First-principles data

At the DFT-r2SCAN level, Ag6TeF12 [No. 148] (remark: metallic, and in good metals electrons carry most of the heat) shows a K/G of 5.56, a P-wave velocity V_P of 3.58 km s⁻¹, a S-wave velocity V_S of 1.36 km s⁻¹, a Debye velocity of 1.54 km s⁻¹, a θ_Debye of 184 K and a lower limit of lattice thermal conductivity of 0.56 W/mK.
At the DFT-r2SCAN level, Zn3ZrY2 [No. 164] (remark: metallic, and in good metals electrons carry most of the heat) shows a K/G of 2.22, a P-wave velocity V_P of 4.46 km s⁻¹, a S-wave velocity V_S of 2.37 km s⁻¹, a Debye velocity of 2.65 km s⁻¹, a θ_Debye of 285 K and a lower limit of lattice thermal conductivity of 0.67 W/mK.